First-principles data

| Formula | Symmetry | System | Method | Remark | Result | experimental value |
|---|---|---|---|---|---|---|
| monoclinic Ni2AgS4 (nickel silver sulfide) | P2/m | at a pressure of 6 GPa | r2SCAN | - | longest S bond length in the first coordination shell 2.692 Å; ΔV/V0 -6.345 % | - |
| monoclinic FePtNi4 intermetallic | C2/m | - | r2SCAN | - | magnetic moment per atom 1.0 μB per atom | - |
| monoclinic Sc2Ga4AlInO12 | C2 | +1% [100] uniaxial strain | GLLB-SC | doubtful: the differences between the cells may be largely numerical noise or rounding | electron effective mass m* 0.40 m_e | - |
| trigonal TiSn4S10 (titanium tin sulfide) | P-3m1 | - | rev-vdW-DF2 | - | ΔHf -0.7 eV per atom | - |
| cubic NaSrHfNbO6 | F-43m | - | PBE0@PBE | - | calculated Eg (direct) 5.109 eV | - |
| orthorhombic CaVCrB6 (calcium vanadium chromium boride) | Imm2 | +0.8% biaxial strain parallel to (001) | PET-OMAD-S (machine-learned potential) | - | total energy per atom referenced to zero strain 1.446 meV per atom; mean in-plane normal stress in the tension-positive convention 3.100 GPa | - |
| tetragonal zircon bismuth orthovanadate | I41/amd | -2.4% biaxial strain parallel to (001) | r2SCAN | - | length of lattice vector a 7.134 Å; c-axis lattice parameter 6.564 Å; calculated density 6.440 g/cm^3; nearest-neighbor distance averaged over all atoms 1.814 Å; smallest first-neighbour distance of bismuth 2.321 Å; longest Bi bond length in the first coordination shell 2.541 Å | unstrained BiVO4 (dreyerite, I41/amd): density = 6.25 g/cm³ (X-ray); unstrained BiVO4 (dreyerite, zircon type, I41/amd): a = 7.303 Å (single crystal, X-ray diffraction) |
| hexagonal SrAg2Al3 intermetallic | P6/mmm | - | HSE06 | - | calculated bandgap 0.0 eV | - |